Calculated properties

Within rev-vdW-DF2, a freestanding sheet of ordered W0.5Mo0.5Te1.5Se0.5 (remark: doubtful: it includes the strain energy of another functional's geometry) is found to have an E_mix (reference: WMoSe4 and WMoTe4 sheets of the same type) of 13.20 meV/atom.
Within MACE-MPA-0+D3(BJ) (machine-learned potential), a sheet of WMoTe2Se2 is found to have an E_mix (reference: WMoSe4 and WMoTe4 sheets of the same type) of 11.22 meV/atom.
Within MACE-MPA-0+D3(BJ) (machine-learned potential), a freestanding sheet of ordered W0.5Mo0.5Te0.5Se1.5 is found to have an E_mix (reference: WMoSe4 and WMoTe4 sheets of the same type) of 4.534 meV/atom.